GeSe (amorphous), reaction Ge-Se + H2 → Ge-H + H-Se of one molecule with one Ge-Se bond, single representative bond, d(Ge–Se) = 2.4 Å, ∠Ge–Se–Ge = 96°, attacked Ge bonded to 2 Se + 2 Ge, leaving Se to 2 Ge
functional: r2SCAN+rVV10
remark: barely checked against measurements; a learned potential made the glass; probably about 0.2 eV too low, to judge by coupled cluster on molecules
transition-state energy (relative to the free gas and the empty glass): 2.11 eV
activation barrier (from the molecule's lowest state beside the bond): 2.04 eV

GeS₂ (amorphous), reaction S-S + HBr → S-Br + H-S of one molecule with one S-S bond, representative site, S–S bond 2.06 Å, attacked S bound to 1 S and 1 Ge, leaving S bound to 1 S and 1 Ge at 102° to the bond
functional: rev-vdW-DF2 on r2SCAN+rVV10 geometries
remark: barely checked against measurements; a learned potential made the glass; probably about 0.2 eV too low, to judge by coupled cluster on molecules; the highest of 2 saddles; a higher saddle may lie on the way
transition-state energy (relative to the free gas and the empty glass): 0.91 eV
activation barrier (from the molecule's lowest state beside the bond): 1.43 eV

amorphous phosphosilicate with a 1:8 phosphorus-to-silicon atom ratio (represented by Si₃₂P₄O₇₄), reaction P=O + H2 → P(H)-OH of one molecule with one P=O bond, one low-product-energy P=O bond of 1.45 Å, attacked P with 4 O neighbours, its double-bonded O with 1 P neighbours
functional: r2SCAN+rVV10
remark: barely checked against measurements; the glass is a bond-switching model; other bonds change too; probably about 0.2 eV too low, to judge by coupled cluster on molecules; the highest of 2 saddles; a higher saddle may lie on the way
transition-state energy (relative to the free gas and the empty glass): 1.71 eV
activation barrier (from the molecule's lowest state beside the bond): 1.82 eV

Si₂₈B₆P₄O₇₅ model of BPSG with three B and two P for every 14 Si, reaction P=O + H2 → P(H)-OH of one molecule with one P=O bond, reaction at one representative 1.45 Å bond, the attacked phosphorus lying 1.45, 1.57, 1.57 and 1.58 Å from its four bonded O atoms, the double-bonded oxygen joined to 1 P
functional: rev-vdW-DF2 on r2SCAN+rVV10 geometries
remark: barely checked against measurements; the glass is a bond-switching model; probably about 0.2 eV too low, to judge by coupled cluster on molecules
transition-state energy (relative to the free gas and the empty glass): 2.10 eV
activation barrier (from the molecule's lowest state beside the bond): 2.19 eV